{"compound": "Mo3B", "space_group": "Cmcm", "method": "r²SCAN", "elastic constant (C11) [GPa]": 441, "elastic constant (C12) [GPa]": 199, "elastic constant (C13) [GPa]": 199, "elastic constant (C22) [GPa]": 417, "elastic constant (C23) [GPa]": 247, "elastic constant (C33) [GPa]": 434}
{"compound": "LaInBi2", "space_group": "P4/mmm", "method": "r2SCAN+rVV10", "reflectance (450 nm) [%]": 57, "reflectance (550 nm) [%]": 60, "reflectance (633 nm) [%]": 65, "reflectance (650 nm) [%]": 65}
{"compound": "HfPdAl2", "space_group": "Cmcm", "method": "r²SCAN", "states at the Fermi level per eV per atom of its element (Hf 5d)": 0.70, "states at the Fermi level per eV per atom of its element (Pd 4d)": 0.14, "states at the Fermi level per eV per atom of its element (Al 3p)": 0.16}
{"compound": "Tl2SrBe2F8", "space_group": "C2", "method": "r2SCAN + SOC", "valence spin splitting [meV]": 4, "conduction spin splitting [meV]": 130}
{"compound": "TaV2Ga2", "space_group": "C2/m", "method": "r²SCAN", "field gradient Vzz (Ta) [×10²¹ V/m²]": 25.5, "field gradient's asymmetry (Ta)": 0.59, "quadrupole coupling size (Ta) [MHz]": 1954, "highest NQR line (Ta) [MHz]": 403, "field gradient Vzz (V) [×10²¹ V/m²]": -1.46, "field gradient's asymmetry (V)": 0.46}
{"compound": "Rb2IF7", "space_group": "C2/c", "method": "r²SCAN", "electrons per atom (filled shells, Rb 4p)": 6.0, "band centre from the valence band top (filled shells, Rb 4p) [eV]": -7.94, "electrons per atom (filled shells, I 5p)": 1.8, "band centre from the valence band top (filled shells, I 5p) [eV]": -6.24, "electrons per atom (filled shells, F 2p)": 5.6, "band centre from the valence band top (filled shells, F 2p) [eV]": -2.73}
{"compound": "C28H20CuN6O8S2", "space_group": "P-1", "method": "r2SCAN+rVV10 shifted to the HSE06 gap", "refractive index at long wavelengths": 1.82, "electronic permittivity": 3.33, "refractive index at 589 nm": 1.89, "birefringence at long wavelengths": 0.336, "birefringence at 589 nm": 0.390, "onset of direct absorption at 1 per μm [eV]": 2.69}
{"compound": "CsTcBr6", "space_group": "C2/m", "method": "r2SCAN+rVV10", "mean Bader basin volume (Cs) [Å³]": 37.6, "mean Bader basin volume (Tc) [Å³]": 13.5, "mean Bader basin volume (Br) [Å³]": 34.5}
{"compound": "Sr3SbP", "space_group": "P21/c", "method": "r2SCAN+rVV10", "energy above hull [meV/atom]": 43, "cohesive energy [eV/atom]": 3.67, "density [g/cm³]": 4.06, "formation energy with spin-orbit coupling [eV/atom]": -1.234}
{"compound": "CaMnCuGe2", "space_group": "I-4m2", "method": "r²SCAN", "states at the Fermi level per eV per atom of its element (Ca 3d)": 0.14, "states at the Fermi level per eV per atom of its element (Mn 3d)": 0.27, "states at the Fermi level per eV per atom of its element (Cu 3d)": 0.069, "states at the Fermi level per eV per atom of its element (Ge 4s)": 0.022, "states at the Fermi level per eV per atom of its element (Ge 4p)": 0.21}
{"compound": "Na2NiS2", "space_group": "Cmc21", "method": "r²SCAN", "mean electron mass [m_e]": 0.89}
{"compound": "Y6RhS5", "space_group": "C2/m", "method": "r²SCAN", "elastic constant (C44) [GPa]": 59.2, "elastic constant (C55) [GPa]": 60.2, "elastic constant (C66) [GPa]": 48.1, "elastic constant (C15) [GPa]": -13.7, "elastic constant (C25) [GPa]": 14.3, "elastic constant (C35) [GPa]": 0.8}
{"compound": "YPd3Al2", "space_group": "P6/mmm", "method": "r²SCAN", "field gradient Vzz (Al) [×10²¹ V/m²]": -2.53, "field gradient's asymmetry (Al)": 0.00, "quadrupole coupling size (Al) [MHz]": 8.96, "highest NQR line (Al) [MHz]": 2.69}
{"compound": "lead(II) sulfide", "space_group": "P63/m", "method": "r2SCAN shifted to the HSE06 gap + SOC", "refractive index at long wavelengths": 3.28, "electronic permittivity": 10.7, "refractive index at 589 nm": 4.03, "birefringence at long wavelengths": 0.350, "birefringence at 589 nm": 0.320, "onset of direct absorption at 1 per μm [eV]": 1.69, "measured": "PbS (Fm-3m): refractive index = 4.17 (extrapolated to infinite wavelength); PbS (NaCl type, Fm-3m): electronic permittivity = 18.5"}
{"compound": "YFe2SiB", "space_group": "I4mm", "method": "r²SCAN", "largest spin moment within a sphere [μB]": 2.00, "best other order less best altermagnet [meV per magnetic atom]": -217}
{"compound": "Heusler HoCu2In", "method": "r²SCAN", "nearest neighbours (Cu–In) [Å]": 2.84, "nearest neighbours (Ho–Cu) [Å]": 2.84}
{"compound": "Ir2CuSi", "space_group": "Fm-3m", "method": "r²SCAN", "interband ε2 (0.5 eV)": 15, "interband ε2 (0.75 eV)": 16, "interband ε2 (1 eV)": 14, "interband ε2 (1.25 eV)": 15, "interband ε2 (1.5 eV)": 20, "interband ε2 (2 eV)": 17}
{"compound": "Sc4AgZn2Ga", "space_group": "R-3m", "method": "r²SCAN", "states at the Fermi level per eV per atom of its element (Sc 3d)": 1.01, "states at the Fermi level per eV per atom of its element (Ag 4d)": 0.093, "states at the Fermi level per eV per atom of its element (Zn 3d)": 0.015, "states at the Fermi level per eV per atom of its element (Ga 4s)": 0.009, "states at the Fermi level per eV per atom of its element (Ga 4p)": 0.22}
{"compound": "Ba2AuIn3Al4", "space_group": "P-4m2", "method": "r²SCAN", "density [g/cm³]": 6.01}
{"compound": "La5Pt2O12", "space_group": "C2/m", "method": "HSE06", "sizes of the largest moments within atomic spheres (Pt) [μB]": 0.17, "sizes of the largest moments within atomic spheres (O) [μB]": 0.13}
{"compound": "W3MoTe6Se2", "space_group": "P3m1", "method": "r2SCAN+rVV10", "bulk modulus [GPa]": 43}
{"compound": "Nb5Se8", "space_group": "C2/m", "method": "r2SCAN+rVV10", "states at the Fermi level per eV per atom of its element (Nb 4d)": 0.54, "states at the Fermi level per eV per atom of its element (Se 4p)": 0.10}
{"compound": "Y2NbRu5B2", "space_group": "P4/mbm", "method": "r²SCAN", "field gradient Vzz (Y) [×10²¹ V/m²]": 10.6, "field gradient's asymmetry (Y)": 0.32, "field gradient Vzz (Nb) [×10²¹ V/m²]": -5.15, "field gradient's asymmetry (Nb)": 0.00, "quadrupole coupling size (Nb) [MHz]": 39.9, "highest NQR line (Nb) [MHz]": 6.64}
{"compound": "LaSc5Ir4", "space_group": "P4/mmm", "method": "r²SCAN", "interband ε2 (0.5 eV)": 84, "interband ε2 (0.75 eV)": 87, "interband ε2 (1 eV)": 61, "interband ε2 (1.25 eV)": 39, "interband ε2 (1.5 eV)": 26, "interband ε2 (2 eV)": 15}